Calculated properties

Calculations on the Ta-Si pair (Ta<sub>Zr</sub>–Si<sub>Zr</sub>) in monoclinic ZrO<sub>2</sub> in P2<sub>1</sub>/c (charge 0, spin 1/2, about C1 symmetry, nucleus: Zr with 7 O at 2.04 to 2.28 Å, 3.47 Å from the atom with the most spin) with DFT-HSE06 (remark: hardly checked against measurements for such a metal; this charge is never the stable one; the isotropic part is numerically unsure by about 3 MHz; the isotropic part lacks core polarization) yield a smallest-magnitude principal value of the ⁹¹Zr hyperfine tensor of -6.02 MHz, an intermediate-magnitude principal value of the ⁹¹Zr hyperfine tensor of -6.62 MHz and a zirconium-91 principal hyperfine coupling (largest in magnitude) of -10.1 MHz.